an O vacancy near the interface of amorphous Al2O3 on β-Ga2O3(-201), 3.3 Å into the β-Ga2O3 from interface 1, total charge +1, reaction: H in the O vacancy → the vacancy + H on a nearby anion / HSE06 + transition-state theory with a kT/h prefactor (remark: one path at one site in one model; not checked against measurements) / decadic logarithm of the forward rate constant in 1/s, corrected for zero-point energy, at 125 °C -17.1 / decadic logarithm of the forward rate constant in 1/s, corrected for zero-point energy, at 400 °C -4.6
gaseous TiF3Cl / PBE0-D3(BJ) / permanent electric dipole moment 0.15 D / HOMO level -10.21 eV / calculated frontier orbital energy gap 6.94 eV / zero-point vibrational energy 22.6 kJ mol⁻¹ / entropy at 298 K and standard pressure 330 J/(mol K) / wavenumber of the strongest IR-active mode in the harmonic approximation 804 1/cm
alpha-Al2O3 (space group R-3c), vacancy of O next to a vacancy of O, charge -1, spin 1/2, about Ci symmetry, nucleus: Al with 5 O at 1.88 to 1.98 Å, 2.86 Å from the atom with the most spin, mean of 2 alike / DD-PBE0 on HSE06 geometries / spin density integrated over the atom's Voronoi cell 0.024 electrons
palladium silicide (space group No. 189), O bound to the Si vacancy, the lowest of the inequivalent Si sites, O next to 1 Si, host Si displaced off the lattice sites, including the vacancy's formation, O taken from H2O with release of H2, removed Si referred to the pure element / RPBE on rescaled r2SCAN geometries (remark: not checked against measurements) / E_sol (no ZPE) 3.77 eV / solution energy E_sol with r²SCAN ZPE 3.54 eV
indium gallium zinc oxide (space group No. 160), S(O), ordered model, O site with 1 Ga and 3 Zn nearest neighbors, neutral defect density 1e20 cm⁻³ / r2SCAN + T-matrix and Boltzmann transport (remark: this method missed its lab check; the real, disordered material conducts heat much less well) / mean phonon-defect scattering rate τ⁻¹ at 0.5 THz from the force-constant perturbation V_K alone 0.0043 ns⁻¹ / mean phonon-defect scattering rate τ⁻¹ at 1 THz from the force-constant perturbation V_K alone 0.081 ns⁻¹ / mean phonon-defect scattering rate τ⁻¹ at 1.5 THz from the force-constant perturbation V_K alone 0.64 ns⁻¹ / mean phonon-defect scattering rate τ⁻¹ at 2 THz from the force-constant perturbation V_K alone 4.9 ns⁻¹ / mean phonon-defect scattering rate τ⁻¹ at 3 THz from the force-constant perturbation V_K alone 45 ns⁻¹ / mean phonon-defect scattering rate τ⁻¹ at 4 THz from the force-constant perturbation V_K alone 36 ns⁻¹
P substituting for Co at the coincidence interface of Si-terminated CoSi2(111) with N-terminated WC-type TaN(0001), most favorable segregation site, 1 solute per 0.86 nm², supercell with 7:12 surface cells, rotation angle 10.9°, in-plane strains in TaN of -2.2% and -2.2% / r2SCAN meta-GGA (remark: an idealized interface, with no sites tried inside the TaN; a lower structure may exist; the clean interface may be only metastable) / nearest Si neighbour distance from the P solute 2.32 Å / nearest N neighbour distance from the P solute 2.71 Å / net Bader charge of the P solute -1.63 e / Voronoi volume of the P solute 13.3 Å^3
bare Ru(0001) surface versus a methylated amorphous SiO₂ surface used to model SiOCH, with 2.8 Si-CH₃ and 1.4 OH per nm², initial uptake of bis(ethylcyclopentadienyl)ruthenium after the inhibitor 1-hexyne (100 Pa; a full layer wherever it stays), precursor partial pressure 10 Pa / transition-state theory on optB88-vdW//r2SCAN+rVV10 (no better than guessing on published processes) (remark: r2SCAN+rVV10 missed its lab check on sticking probabilities; first steps on ideal surfaces, not a film's selectivity; one patch of a glass that a learned potential made; the limits are for a further step that takes 1 s or no time; the slab may have a lower form; this approach missed its lab check on selectivity; uptake on Ru(0001) is rough; uptake on SiOCH may be too high) / lower limit of log_10[R_uptake(Ru(0001))/R_uptake(SiOCH)] at 150 °C -43.2 / upper limit of log10 of the uptake rate on Ru(0001) over that on SiOCH at 150 °C -39.5
cubic yttria (space group No. 206), N(O), charge +2, spin 1/2, about C1 symmetry, nucleus: Y with 6 O at 2.16 to 2.56 Å, 3.43 Å from the atom with the most spin, mean of 2 alike / r2SCAN on HSE06 geometries / spin density integrated over the atom's Voronoi cell 0.004 electrons
clean GaP(001)-2×4 with mixed dimers, reaction As4(g) → As4* (adsorption of a growth species), simulation cell of area 2.36 nm² / r2SCAN+rVV10 / shortest bond from the adsorbed As to the surface's Ga 3.03 Å
elementary step BH₂OC(CF₃)(CHC(CF₃)(O))* → BHOC(CF₃)(CHC(CF₃)(O))* + H* over the Ru(0001) slab / RPBE//rev-vdW-DF2 (remark: DFT didn't follow the whole path) / intrinsic activation energy of the surface step, from the adsorbed reactant 0.09 eV / transition-state energy referenced to the vapor-phase reactant -0.75 eV
gaseous AgO, name: silver monoxide / ωB97M-V without VV10//ωB97X-D3(BJ) (remark: not checked against measurements) / mean static electronic polarizability volume α′ 4.59 Å^3
gaseous BCl2(thf), name: dichloro(tetrahydrofuran)boron / ωB97M-V//ωB97X-D3(BJ) (remark: not checked against measurements) / AIE 4.71 eV
bare Co(0001) surface, reaction Hf(NMe2)4 → Hf(NMe2)3* + NMe2* (Hf(NMe2)4 = tetrakis(dimethylamido)hafnium) at a full inhibitor layer of (dimethylamino)trimethylsilane (bound by SiMe3(NMe2) → SiC5H14N* + ½ H2; 2.0 per nm²), in-plane cell area 1.47 nm², pressure of the gas 10 Pa / transition-state theory on optB88-vdW//r2SCAN+rVV10 (remark: not checked against measurements; a structure isn't fully relaxed; from a constrained structure, not a true saddle; the final products' energy is unknown; the inhibitors move aside, over an unknown barrier; with estimated vibrations) / log₁₀ of the net reaction rate per surface site (s⁻¹) at 150 °C, side reactions ignored -20.9 / log₁₀ of the net reaction rate per surface site (s⁻¹) at 250 °C, side reactions ignored -17.9 / log₁₀ of the net reaction rate per surface site (s⁻¹) at 350 °C, side reactions ignored -15.9
wurtzite AlN with Be on 25% of the cation sites and Si on 25% of the cation sites, stress-free, one quasi-random Al24Be12Si12N48 cell, single domain / DFT-LDA (remark: not checked against measurements) / stiffness coefficient C11 406 GPa / stiffness coefficient C12 130 GPa / stiffness coefficient C13 107 GPa / stiffness coefficient C33 404 GPa / stiffness coefficient C44 124 GPa
electron-impact ion-pair formation from gas-phase MoHF₃ giving MoF₃⁺ and H⁻ / ωB97M-V//ωB97X-D3(BJ) (remark: not checked against measurements) / thermodynamic threshold (T = 0 K) 11.21 eV
gaseous CoBr(CO)2, name: bromodicarbonylcobalt / ωB97M-V//ωB97X-D3(BJ) / ground-state spin multiplicity (2S + 1) 3
the aqueous cleavage of the Si-Si bond of Si(OH)-Si at a corner of a ten-atom cage cut from silicon and capped with H, as on a (111) face (a cluster model of silicon) by water, 3 further explicit waters, in pure water, associative path / PBE0-D3(BJ)/SMD//B3LYP-D4 (remark: this method missed its lab check; the change with temperature is unreliable) / log₁₀(k_TST/s⁻¹) per bond (pure H₂O, 80 °C) -3.7 / log₁₀(k_TST/s⁻¹) per bond (pure H₂O, 160 °C) -2.3
copper (space group No. 225), W_Cu-N_i pair, cell with 108 lattice sites, defect–defect distance 3.15 Å, 3 bridging host atoms, N 6-fold coordinated to Cu / r2SCAN meta-GGA (remark: not checked against measurements) / pair binding energy (positive when binding is favorable) -0.174 eV
gaseous GaFI, name: fluoroiodogallium / r2SCAN-D4//ωB97X-D3(BJ) (remark: not checked against measurements) / vertical IP 9.13 eV / AIE 8.25 eV / adiabatic electron affinity (AEA) 2.95 eV
wurtzite-type Al₀.₆₇Sc₀.₃₃N with yttrium substituted on 16.7% of the cation sites, (0001) film, +2% biaxial strain, one Al₂₄Sc₁₆Y₈N₄₈ SQS / r2SCAN meta-GGA (remark: not checked against measurements) / κ_⊥ (static, perpendicular to c, fixed strain) 11.08 / ε_zz (static, z ∥ c) at constant strain 18.23
protolytic elimination of HCl from SiHCl₃ + CH₃OH to form SiHCl₂OCH₃ in the gas phase / transition-state theory with Eckart tunneling on PBE0-D3(BJ)//ωB97X-D3(BJ) (remark: the same calculation in ωB97M-V missed its lab check on rates) / log10 rate constant (cm3 molecule-1 s-1, 100 °C, high-P limit) -21.0 / log10 rate constant (cm3 molecule-1 s-1, 200 °C, high-P limit) -19.6 / log10 rate constant (cm3 molecule-1 s-1, 300 °C, high-P limit) -18.7 / log10 rate constant (cm3 molecule-1 s-1, 400 °C, high-P limit) -18.0
gas-phase reaction Ga(CH2Ph)Cl2 → GaCl2 + CH2Ph / CCSD(T)//PBE0-D3(BJ) (remark: not checked against measurements) / bond dissociation enthalpy (BDE) at 298 K 267.1 kJ mol⁻¹
dissociation of adsorbed Al(N(CH₃)₂)2Br into adsorbed Al(N(CH₃)₂)2 and Br on Al-terminated Al₃Ti(110) / optB88-vdW//rev-vdW-DF2 (remark: this method puts whole depositions too far uphill) / reaction energy at infinite separation of the adsorbed species 0.28 eV
monoclinic HfO2 (space group P21/c), interstitial Ir, net spin 1 μB at charge 0 and 0 μB at charge -1, in a metastable form at charge 0 / DD-r2SCAN (remark: one charge is never the lowest (negative U); the host also self-traps holes; from an extrapolated curve; such barriers missed their lab check, and real ones can be far lower) / E_b,p (classical, CC diagram, q = -1 before capture) 2.09 eV
pair of neutral W and Tl atoms in vacuum, lowest-energy state found, zero impact parameter, as a function of c.m. collision energy / scalar-relativistic CCSD(T) (remark: not checked against measurements; lacks spin-orbit coupling, which matters here) / apsis of the collision at 100 eV 1.284 Å
Al/Ir-terminated IrAl(110) with adsorbed CH₃C(O)CHCCH₂ / r2SCAN+rVV10//rev-vdW-DF2 (remark: the same calculation in rev-vdW-DF2 missed its lab check on binding energies) / Gibbs free energy change on adsorption (harmonic) at 200 °C and 10 Pa -1.47 eV / Gibbs free energy change on adsorption (harmonic) at 300 °C and 10 Pa -1.16 eV / Gibbs free energy change on adsorption (harmonic) at 400 °C and 10 Pa -0.85 eV
free-standing (101) slab of polar orthorhombic (Pca21) ZrO₂ with 6 cation layers, P along c, 1 F⁻ adsorbed on the P+ surface and 1 F substituting for O on the P− surface per 37 Å² / r2SCAN+rVV10 (remark: not checked against measurements) / out-of-plane distance between metal-ion layers 1 and 2, numbered from the positively poled face 1.671 Å / out-of-plane distance between metal-ion layers 2 and 3, numbered from the positively poled face 1.852 Å / out-of-plane distance between metal-ion layers 3 and 4, numbered from the positively poled face 1.806 Å / out-of-plane distance between metal-ion layers 4 and 5, numbered from the positively poled face 1.942 Å / out-of-plane distance between metal-ion layers 5 and 6, numbered from the positively poled face 1.645 Å
In-Ga-Zn oxide (amorphous, 2:1:3 metal atomic ratio), Zn atom (bonded to 4 O; 3.99 Å from the defect) at interstitial H (charge -1; as H on metal; nearest metals In at 1.8 Å, In at 2.5 Å, In at 2.9 Å, In at 3.2 Å and Zn at 3.3 Å) / r2SCAN meta-GGA (remark: not checked against measurements; a learned potential made the glass; usually not the lowest form at this charge; without the cell's charged background, about 0.2 eV higher per unit of positive charge; with the core hole its sign may differ) / Zn 1s XPS binding energy shift (initial-state approximation) referenced to the mean of all Zn sites in the defect-free film 0.30 eV / change in the atom's initial-state Zn 1s binding energy on introducing the defect 0.16 eV
B–N bond cleavage in B(OH)₂-NHSiH₃ (a cluster model of SiBN) by F⁻ in aqueous solution, associative attack at 1 molar etchant, with 3 more water molecules included explicitly / ωB97M-V/C-PCM//B3LYP-D4 (remark: this method missed its lab check; in ωB97M-V/SMD it lies below a neighboring minimum, so is no barrier from that side) / Gibbs free energy of the second transition state (H transfer) relative to the separated reactants at 25 °C 61.0 kJ mol⁻¹
extra Ru atom in OSG (SiCOH) in which one quarter of the bridges are CH₂, q = +2, midgap Fermi level, mean over the most stable site in each supercell / HSE06 on r2SCAN geometries (remark: not checked against measurements; the glass is a bond-switching model) / E_sol vs. isolated Ru atom 1.34 eV
thermal ALD of Ni2Si on Ni-terminated δ-Ni2Si(100) (axes b < a < c) from Ni(CH2CHCH2)Cp, then SiCl4, then H2, doses: 10 Pa for 2 s then 100 Pa for 10 s then 100 Pa for 10 s, with 5 s purges / a mean-field microkinetic model on RPBE//rev-vdW-DF2 (worse than guessing on published processes) (remark: this model missed its lab check; growth from the precursor alone may be false; the precursor already loosens a ligand as it lands; the model has no sink for the precursor's carbon, so any that stays limits growth; self-limited growth, off the film's composition) / net GPC (Ni, 400 °C) 1.9 atoms/nm² / net GPC (Si, 400 °C) 0.034 atoms/nm²
bare W(110) surface, MoCl5 adsorbed on a full inhibitor layer of aniline (bound by aniline → C6H6N* + ½ H2; 2.0 per nm²), supercell area of 1.48 nm² / r2SCAN+rVV10 / d(Cl_ads–W_surf), shortest 2.51 Å / z(Mo, precursor) − z(top heavy atom, undisturbed layer) 1.6 Å / net Bader charge of the adsorbed molecule -1.50 e